Computed values

Crystal  Space group  System  Functional  Remark  Result
AlGaSc$_2$N$_4$  I$\bar{4}$  uniaxially strained by +3% along [110]  r2SCAN meta-GGA  -  energy difference ΔE with respect to the unstrained lattice 4.332 meV/atom; σ (uniaxial, tension positive) 3.526 GPa
GaRh$_6$Hf  P4/mmm  -  PET-OMat-S (machine-learned potential)  -  formation energy per atom -0.50 eV per atom
AgHg2InSe2S2  Pc  -  DFT (PBEsol)  -  energy relative to the Fmm2 ordering -2.036 meV/atom
CeAu₂Ga₂  I4/mmm  using the CeAu₂Si₂ cell parameters  DFT (PBEsol)  -  reflectance at 589 nm 62.20 %; n at 589 nm 1.839; imaginary part of the refractive index at 589 nm 3.376; n at 193 nm 1.273; imaginary part of the refractive index at 193 nm 2.294
OsKCsO$_4$  I$\bar{4}$  in the unit cell of CsRbOsO$_4$  HSE06 hybrid DFT  -  computed E$_g$ (direct) 2.589 eV
AlFeLa$_2$Se$_6$  Fm$\bar{3}$m  -  PET-OMat-S (machine-learned potential)  -  V/N 23.1 Å³/atom
Cd$_2$SrBr$_6$  C2/m  -  HSE06 hybrid DFT  doubtful: the result may have an error that comes from the set-up or the analysis  average distance from the Br site to its first coordination shell 3.041 angstrom
TiCoCu  I4mm  at 7.5 GPa  PBEsol+DMFT  -  maximum dynamically screened moment of a d shell in the paramagnetic state 0.389 μB; largest instantaneous d-electron local moment 1.621 μB; quasiparticle mass enhancement 1/Z 1.493